Calculated properties

According to r2SCAN meta-GGA, a Ga atom (bonded to 5 O; to 4 O without the defect; 3.71 Å from the defect) at an O vacancy holding two H (charge 0; as two H on metals; the missing O was bonded to 2 In and 1 Zn; nearest metals In at 2.0 Å, In at 2.1 Å, Zn at 2.2 Å, Ga at 2.9 Å and Zn at 3.3 Å) in a-InGaZnO4 (cooling rate 3 K/ps) (remark: not checked against measurements; a learned potential made the glass; with the core hole its sign may differ) has an initial-state Ga 1s core-level binding energy shift relative to the Ga average in the defect-free film of -0.28 eV and an initial-state chemical shift of the Ga 1s XPS binding energy from the same atom's defect-free value of -0.13 eV. At the r2SCAN meta-GGA level, a Ga atom (bonded to 6 O; to 5 O without the defect; 1.68 Å from the defect) at an O vacancy (charge +2; the missing O was bonded to 3 Ga; nearest metals Ga at 1.7 Å, Ga at 2.0 Å, Ga at 2.0 Å, Ga at 3.0 Å and Ga at 3.5 Å) in amorphous Ga2O3 (remark: not checked against measurements; a learned potential made the glass; includes a lasting rearrangement of the glass; without the cell's charged background, about 0.2 eV higher per unit of positive charge; with the core hole its sign may differ) shows an initial-state Ga 1s core-level binding energy shift relative to the Ga average in the defect-free film of 0.00 eV and an initial-state chemical shift of the Ga 1s XPS binding energy from the same atom's defect-free value of 0.00 eV. At the r2SCAN meta-GGA level, a Ga atom (bonded to 4 O; 3.63 Å from the defect) at interstitial H (charge -1; as H on metal; nearest metals Zn at 1.5 Å, Ga at 2.1 Å, In at 3.3 Å, Zn at 3.4 Å and Ga at 3.5 Å) in amorphous In-Ga-Zn-O (In:Ga:Zn = 1:2:1) (remark: not checked against measurements; a learned potential made the glass; usually not the lowest form at this charge; includes a lasting rearrangement of the glass; without the cell's charged background, about 0.2 eV higher per unit of positive charge; with the core hole its sign may differ) shows an initial-state Ga 1s core-level binding energy shift relative to the Ga average in the defect-free film of 0.53 eV and an initial-state chemical shift of the Ga 1s XPS binding energy from the same atom's defect-free value of 0.21 eV. At the r2SCAN meta-GGA level, a Ga atom (bonded to 4 O; 3.57 Å from the defect) at an O vacancy (charge +2; the missing O was bonded to 3 Ga; nearest metals Ga at 2.0 Å, Ga at 2.2 Å, Ga at 2.4 Å, Zn at 3.1 Å and Ga at 3.1 Å) in non-crystalline Ga-Zn oxide of metal composition Ga:Zn = 2:1 (remark: not checked against measurements; a learned potential made the glass; without the cell's charged background, about 0.2 eV higher per unit of positive charge; with the core hole its sign may differ) shows an initial-state Ga 1s core-level binding energy shift relative to the Ga average in the defect-free film of 0.97 eV and an initial-state chemical shift of the Ga 1s XPS binding energy from the same atom's defect-free value of 0.41 eV. At the r2SCAN meta-GGA level, a Ga atom (bonded to 4 O; to 5 O without the defect; 2.30 Å from the defect) at interstitial H (charge +1; as a hydroxyl; nearest metals Ga at 2.3 Å, Ga at 2.4 Å, Ga at 2.5 Å, Ga at 2.5 Å and Ga at 3.1 Å) in non-crystalline Ga-Zn oxide of metal composition Ga:Zn = 5:1 (remark: not checked against measurements; a learned potential made the glass; without the cell's charged background, about 0.2 eV higher per unit of positive charge; with the core hole its sign may differ) shows an initial-state Ga 1s core-level binding energy shift relative to the Ga average in the defect-free film of 0.29 eV and an initial-state chemical shift of the Ga 1s XPS binding energy from the same atom's defect-free value of 0.10 eV. At the r2SCAN meta-GGA level, a Ga atom (bonded to 5 O; to 6 O without the defect; 2.49 Å from the defect) at an O vacancy (charge +2; the missing O was bonded to 1 In and 2 Ga; nearest metals Ga at 2.0 Å, In at 2.4 Å, Ga at 2.5 Å, Ga at 3.4 Å and Ga at 3.7 Å) in amorphous In-Ga oxide (In:Ga = 1:5) (remark: not checked against measurements; a learned potential made the glass; the structure isn't a minimum in HSE06; includes a lasting rearrangement of the glass; without the cell's charged background, about 0.2 eV higher per unit of positive charge; with the core hole its sign may differ) shows an initial-state Ga 1s core-level binding energy shift relative to the Ga average in the defect-free film of -0.07 eV and an initial-state chemical shift of the Ga 1s XPS binding energy from the same atom's defect-free value of 0.07 eV. According to r2SCAN meta-GGA, a Ga atom (neighbours O at 1.85, 1.87, 1.87 and 1.88 Å; nearest metal In at 3.17 Å; 3.57 Å from the defect) at interstitial H (charge +1; as a hydroxyl; nearest metals Ga at 2.3 Å, Ga at 2.3 Å, Zn at 2.4 Å, Zn at 2.5 Å and In at 2.6 Å) in amorphous In-Ga-Zn-O (In:Ga:Zn = 2:2:1) (remark: not checked against measurements; a learned potential made the glass; includes a lasting rearrangement of the glass; without the cell's charged background, about 0.2 eV higher per unit of positive charge; with the core hole its sign may differ) has an initial-state Ga 1s core-level binding energy shift relative to the Ga average in the defect-free film of 0.46 eV and an initial-state chemical shift of the Ga 1s XPS binding energy from the same atom's defect-free value of 0.12 eV. According to r2SCAN meta-GGA, a Ga atom (with a share of the trapped electrons; neighbours O at 1.91, 1.94, 2.10 and 2.25 Å; nearest metal Ga at 2.96 Å; 1.5 Å from the defect) at an O vacancy (charge 0; the missing O was bonded to 3 Ga; nearest metals Ga at 1.5 Å, Ga at 1.7 Å, Ga at 2.3 Å, Ga at 3.1 Å and Zn at 3.1 Å) in amorphous In-Ga-Zn-O (In:Ga:Zn = 1:4:1) (remark: not checked against measurements; a learned potential made the glass; with the core hole its sign may differ) has an initial-state Ga 1s core-level binding energy shift relative to the Ga average in the defect-free film of 0.18 eV and an initial-state chemical shift of the Ga 1s XPS binding energy from the same atom's defect-free value of -0.02 eV.